{"formula": "Fm-3m BaF2(111) on P2/c GdTaO4(010)", "xc": "r2SCAN+rVV10 with HSE06 band edges", "remark": "4f levels left out", "ΔEv (BaF2 relative to GdTaO4) [eV]": -1.65, "ΔEc (BaF2 relative to GdTaO4) [eV]": 1.59}
{"formula": "Fm-3m LiI(100) on Pm-3m SrZrO3(100)", "xc": "r2SCAN+rVV10 with HSE06 band edges", "ΔEv (LiI relative to SrZrO3) [eV]": 2.00, "ΔEc (LiI relative to SrZrO3) [eV]": 2.12}
{"formula": "cubic CaS(100)/cubic PbTiO3(100) heterostructure", "xc": "r2SCAN+rVV10 with HSE06 band edges", "ΔEv (CaS relative to PbTiO3) [eV]": 1.26, "ΔEc (CaS relative to PbTiO3) [eV]": 1.95}
{"formula": "rhombohedral Ga2O3(0001)/trigonal Mg4Ta2O9(0001) heterostructure", "xc": "r2SCAN+rVV10 with HSE06 band edges", "ΔEv (Ga2O3 relative to Mg4Ta2O9) [eV]": 0.527, "ΔEc (Ga2O3 relative to Mg4Ta2O9) [eV]": -0.726}
{"formula": "cubic GaSb(110)/cubic BaS(100) heterostructure", "xc": "r2SCAN+rVV10 with HSE06 band edges", "ΔEv (GaSb relative to BaS) [eV]": 1.81, "ΔEc (GaSb relative to BaS) [eV]": -0.646}
{"formula": "tetragonal LaOCl(001)/rhombohedral NaYS2(10-14) heterostructure", "xc": "r2SCAN+rVV10 with HSE06 band edges", "ΔEv (LaOCl relative to NaYS2) [eV]": -1.79, "ΔEc (LaOCl relative to NaYS2) [eV]": 0.627}
{"formula": "PuBr3-type DyCl3(001)/orthorhombic Zn2SnO4(100) [spinel (110)] heterostructure", "xc": "r2SCAN+rVV10 with HSE06 band edges", "remark": "4f levels left out", "ΔEv (DyCl3 relative to Zn2SnO4) [eV]": -0.341, "ΔEc (DyCl3 relative to Zn2SnO4) [eV]": 1.63}
{"formula": "hexagonal ZnO(0001)B/trigonal HfSe2(0001) heterostructure, lattice match 2", "xc": "r2SCAN+rVV10 with HSE06 band edges", "ΔEv (ZnO relative to HfSe2) [eV]": -0.172, "ΔEc (ZnO relative to HfSe2) [eV]": 1.35}
{"formula": "trigonal SnS2(0001)/tetragonal HfO2(101) heterostructure", "xc": "r2SCAN+rVV10 with HSE06 band edges", "ΔEv (SnS2 relative to HfO2) [eV]": 0.394, "ΔEc (SnS2 relative to HfO2) [eV]": -3.63}
{"formula": "P63mc CdS(10-10) on P3121 Te(10-10)", "xc": "r2SCAN+rVV10 with HSE06 band edges", "ΔEv (CdS relative to Te) [eV]": -1.32, "ΔEc (CdS relative to Te) [eV]": 0.458, "expt.": "Te on CdS: Schottky barrier for electrons 1.1 eV (evaporated film, blocking contact)"}
{"formula": "I41/amd TiO2(101) on Immm K2PtS2(001)", "xc": "r2SCAN+rVV10 with HSE06 band edges", "ΔEv (TiO2 relative to K2PtS2) [eV]": -3.06, "ΔEc (TiO2 relative to K2PtS2) [eV]": -1.87}
{"formula": "orthorhombic YF3(101)/rhombohedral Ba2NF(0001) heterostructure", "xc": "r2SCAN+rVV10 with HSE06 band edges", "ΔEv (YF3 relative to Ba2NF) [eV]": -7.01, "ΔEc (YF3 relative to Ba2NF) [eV]": 1.46}